Calculated properties

clean TiN (100) facet, reaction Mo(CO)6 → Mo(CO)5* + CO* at a full inhibitor layer of methanethiol (bound by MeSH → CH3S* + ½ H2; 6.2 per nm²), 1.78 nm² supercell / optB88-vdW//r2SCAN+rVV10 (remark: not checked against measurements; from a constrained structure, not a true saddle) / apparent barrier (transition state vs. separated reactants) 2.90 eV / barrier height measured from the adsorbed state 3.41 eV / transition-state destabilization by the inhibitor (positive if raised), inhibited minus uninhibited surface at their respective best sites 3.72 eV
a-HfO₂ with a surface OH coverage of 6.7 per nm², reaction C3H4F3S* + H* → CF3C2H4SH at a full inhibitor layer of CF3C2H4SH (bound by CF3C2H4SH + OH* → C3H4SF3* + H2O; 3.3 per nm²), 1.19 nm² supercell / rev-vdW-DF2//r2SCAN+rVV10 (remark: r2SCAN+rVV10 missed its lab check on layers' densities and losses; one patch of a glass that a learned potential made) / E_rxn, adsorbed final state 0.93 eV / reaction energy with products at infinite separation 2.23 eV / ΔE_des (gaseous product) 1.30 eV
clean tungsten (110) surface, H2 adsorbed on a full inhibitor layer of ethanethiol (bound by EtSH → C2H5S* + ½ H2; 6.1 per nm²), 1.48 nm² supercell / r2SCAN+rVV10 (remark: this method missed its lab check on layers' densities and losses) / molecular adsorption energy, E(surface + molecule) − E(surface) − E(molecule) -0.03 eV
bare Cu(111), reaction C6H9* + H2O → BuCCH + OH* at a full inhibitor layer of 1-hexyne (bound by BuCCH → C6H9* + ½ H2; 6.1 per nm²), 1.48 nm² cell / optB88-vdW//r2SCAN+rVV10 (remark: r2SCAN+rVV10 missed its lab check on layers' densities and losses; other bonds change too) / ΔE_r for non-interacting reactants going to non-interacting products 1.59 eV / ΔE_des (gaseous product) 1.36 eV
dried a-SiO₂ substrate with strained Si exposed at the surface and free OH at 1.4 groups/nm², H2 adsorbed on a full inhibitor layer of aniline (bound by aniline → C6H6N* + H*; 1.4 per nm²), 1.45 nm² supercell / rev-vdW-DF2//r2SCAN+rVV10 (remark: r2SCAN+rVV10 missed its lab check on layers' densities and losses; one patch of a glass that a learned potential made; the slab has a lower form) / molecular adsorption energy, E(surface + molecule) − E(surface) − E(molecule) -0.07 eV
clean molybdenum (110) surface, MoF6 adsorbed on a full inhibitor layer of (dimethylamino)trimethylsilane (bound by SiMe3(NMe2) → SiC5H14N* + ½ H2; 2.0 per nm²), 1.54 nm² supercell / r2SCAN+rVV10 (remark: not checked against measurements) / molecular adsorption energy, E(surface + molecule) − E(surface) − E(molecule) -2.80 eV
clean ruthenium (0001) surface, reaction C7H18NSi* + H2O → SiMe3(NEt2) + OH* at a full inhibitor layer of (diethylamino)trimethylsilane (bound by SiMe3(NEt2) → SiC7H18N* + ½ H2; 1.9 per nm²), 1.57 nm² supercell / optB88-vdW//r2SCAN+rVV10 (remark: r2SCAN+rVV10 missed its lab check on layers' densities and losses; other bonds change too) / ΔE_r for non-interacting reactants going to non-interacting products 0.64 eV / ΔE_des (gaseous product) 1.26 eV
model Ru native oxide: disordered RuO₂ overlayer on Ru(0001), 3.8 OH per nm², reaction O-H* + Mo(NtBu)2(NMe2)2 → O-Mo(NtBu)2(NMe2)* + HNMe2 (Mo(NtBu)2(NMe2)2 = bis(tert-butylimido)bis(dimethylamido)molybdenum), 1.57 nm² supercell / rev-vdW-DF2//r2SCAN+rVV10 (remark: r2SCAN+rVV10 missed its lab check on barriers; a lower path may exist; includes a change of the surface's moments; its electronic state is in doubt; one patch of a glass that a learned potential made) / barrier height measured from the adsorbed state 0.70 eV
a-MoO₃ with 4.1 OH/nm² (Mo native oxide model), reaction O-H* + Ru(tmm)(CO)3 → O-Ru(CO)3(tmm·H)* (Ru(tmm)(CO)3 = tricarbonyl(trimethylenemethane)ruthenium) at a full inhibitor layer of pyridine (bound by pyridine → C5H4N* + H*; 2.0 per nm²), less one molecule per cell,, 1.46 nm² slab cell, gas phase at 10 Pa / transition-state theory on r2SCAN+rVV10 (remark: not checked against measurements; a structure isn't fully relaxed; from a constrained structure, not a true saddle; one patch of a glass that a learned potential made; with estimated vibrations) / Arrhenius activation energy E_a with the adsorbed state as initial state, T = 250 °C 0.66 eV / log10 of the first-order pre-exponential factor for reaction of the adsorbed species in s⁻¹ at 250 °C 13.2 / log10(k/s⁻¹) from the adsorbed state at 250 °C 6.8 / common logarithm of the rate coefficient for the reverse process (per second) at 250 °C 4.9 / log10(r_fwd / s⁻¹) per site at 250 °C, reverse reaction neglected 0.0
a-Si₃N₄ slab terminated by NH₂ (4.3 nm⁻²) and NH (4.3 nm⁻²), reaction [C6H5O]* + MoCl5 → Cl* + [C6H5O]MoCl4 at a full inhibitor layer of phenol (bound by phenol → C6H5O* + H*; 1.7 per nm²), 1.16 nm² supercell / optB88-vdW//r2SCAN+rVV10 (remark: not checked against measurements; its edge-sharing tetrahedra may be unusually reactive; one patch of a glass that a learned potential made; the slab has a lower form) / reaction energy with the products still adsorbed, referenced to the separated reactants -1.16 eV / ΔE_r for non-interacting reactants going to non-interacting products 0.21 eV
a-Al₂O₃ with a surface OH coverage of 7.2 per nm², H2 adsorbed on a full inhibitor layer of butanoic acid (bound by nPrCOOH + OH* → C4H7O2* + H2O; 4.5 per nm²), 1.11 nm² supercell / ωB97M-V//r2SCAN+rVV10 (remark: r2SCAN+rVV10 missed its lab check on layers' densities and losses; one patch of a glass that a learned potential made; the reference surface relaxed to a lower form; the slab has a lower form) / molecular adsorption energy, E(surface + molecule) − E(surface) − E(molecule) -0.10 eV